Simulation summary

* hexagonal GaN (gallium mononitride) (P63mc), Ga PKA, wurtzite phase, PKA bonded to 4 N, 192 atoms, T = 0 K, launched ~3° off [0001] and 3° off the vector to a bonded neighbor, aimed to miss the N atom 1.9 Å ahead by 0.1 Å: r2SCAN molecular dynamics maximum excursion d_max of the primary knock-on atom (PKA) following a recoil of 35.7 eV 2.03 Å, maximum excursion d_max of the primary knock-on atom (PKA) following a recoil of 39.1 eV 2.10 Å, maximum excursion d_max of the primary knock-on atom (PKA) following a recoil of 42.8 eV 2.17 Å
* O(2×1)/Mo(110) with threefold-hollow adsorption at θ_O = 0.5, O atom (in C9H21O3Ti; bonded to C and Ti, and to Mo of the surface) of reacted Ti(OiPr)4 (split into C9H21O3Ti (on Mo and O) and C3H7O (on Mo)), adsorption density 0.55 nm⁻²: RPBE ΔSCF on r2SCAN+rVV10 geometries (remark: not checked against measurements; other products may be lower) core-level O 1s binding-energy shift (relative to O bonded to C and Ti in gaseous Ti(OiPr)4, after adding the adsorbate-free surface's work function) -0.10 eV
* β-trisilicon tetranitride, H–vacancy defect pair (H(i)–Va(N)), N site surrounded by 3 Si atoms averaging 1.73 Å away, m_tot(q = +1) = 1 μB, m_tot(q = 0) = 0 μB, q = +1 not in its ground-state configuration: HISS (remark: one charge is never the lowest (negative U); such values missed their lab check) vertical emission energy for radiative electron capture at charge state +1 3.42 eV, vertical optical ionization energy, hole to the valence band, initial charge state +1 3.21 eV
* bilayer of HfSSe (Se-Hf-S from the bottom) on GaSe in AbbA AbC stacking, registry given bottom first, anions in caps, strained to a shared lattice constant a: optB86b-vdW (remark: not checked against measurements) electrostatic potential step Δφ across the slab (vacuum above minus below) -73.3 mV
* Hf(NH2)(HF)F2* formation from Hf(NH3)F3* on Hf/N-terminated HfN(100): harmonic transition-state theory on optB88-vdW//rev-vdW-DF2 (remark: the same calculation in rev-vdW-DF2 missed its lab check on barriers) log10 k_fwd (s⁻¹) at 200 °C -4.8, log10 k_fwd (s⁻¹) at 300 °C -1.7, log10 k_fwd (s⁻¹) at 400 °C 0.5, lg(k_rev/s⁻¹) at 300 °C 12.1
* cation-anion co-doped ZrO2 (Sc on 3.12% of metal sites, H on 1.56% of anion sites) in the antipolar orthorhombic Pbca phase, no applied stress, one SQS realization with cell contents Zr31ScO63H: GGA-PBEsol (remark: not checked against measurements) energy above the polar orthorhombic phase (Pca2_1) -10.0 meV per formula unit
* zinc-blende InP (F-43m), Mg on In's site next to Si on In's site, charge 0, Cs symmetry, local vibrational mode: the 8th highest of 12 found about its light atoms, in a phonon gap: r²SCAN (remark: its lab check passed, but had no case like this; further local modes may be missing) harmonic vibrational frequency 226 1/cm, ω_harm (defect ²⁸Si → ³⁰Si) 225 1/cm, harmonic frequency with ²⁶Mg replacing ²⁴Mg at the defect's Mg site 224 1/cm
* monoclinic ZrO2 (P21/c), Ta on Zr's site next to interstitial H, charge 0, atom: O with 1 Ta at 1.96 Å and 2 Zr at 2.11 to 2.22 Å, 2.0 Å from the defect: HSE06 ΔSCF on r2SCAN geometries (remark: such values missed their lab check) ΔEB(O 1s) relative to the same site in the perfect lattice 0.34 eV, O 1s core-level binding energy shift relative to the average over O sites in the perfect crystal 0.09 eV
* SiO2 on Si(001), O atom (bonded to 2 Si at 1.64 to 1.65 Å with an angle of 153°; 3.9 Å from the defect's centre; 0.3 Å into the Si from the interface) at a Si dangling bond (backed by three Si, a model of the Pb1 centre) with added S (charge 0; spin moment 1 μB; 0.3 Å into the Si from the interface) in a stack: PBEsol ΔSCF on HSE06 geometries (remark: atoms' shifts narrowly missed their lab check; one small model of the interface; the mean of any spin-split line; includes this model's interface dipole) oxygen 1s binding energy minus its average over the interior of the amorphous SiO2 lacking the defect -1.35 eV
* tmeda adsorbed on Al-terminated Ni2Al3(10-11), tmeda: tetramethylethylenediamine: rev-vdW-DF2 (remark: this method missed its lab check on binding energies) harmonic Gibbs free energy of adsorption at 10 Pa and 200 °C -0.11 eV, harmonic Gibbs free energy of adsorption at 10 Pa and 300 °C 0.20 eV, harmonic Gibbs free energy of adsorption at 10 Pa and 400 °C 0.50 eV
* rutile tin(IV) oxide, Ir atom occupying a Sn lattice site (Ir(Sn)), minimum-energy configuration at every charge state: DD-r2SCAN (remark: not checked against measurements) (+/0) CTL above the VBM 2.23 eV, ∂(ε(+1/0) − E_VBM)/∂P 9 meV/GPa, pressure coefficient of the (+1/0) transition level relative to the conduction band, as depth below the CBM 45 meV/GPa
* reaction W(CH3)* → W* + CH3* on Si-terminated tetragonal WSi2(112) precovered with 14.5 Si per nm², 1.24 nm² surface supercell: harmonic transition-state theory on optB88-vdW//rev-vdW-DF2 (remark: the same calculation in rev-vdW-DF2 missed its lab check on clean surfaces' barriers; an adsorbed state may be short-lived; the surface itself rearranges; the search may have missed a lower arrangement of the layer) log10 kb (s⁻¹ per site, unit coverages) at 300 °C -3.8